Computed values

With r2SCAN+rVV10, we obtain for SiAlBON glass (24.9 at.% Si, 11.1 at.% Al, 3.6 at.% B, 38.1 at.% O and 22.4 at.% N) (remark: a learned potential made the glass) a dens. of 2.735 g/cm³, an E-modulus of 137 GPa, an average cation coordination number of 3.97, an average bond distance of 1.707 angstrom and a formation energy E_f of -2.21 eV/atom.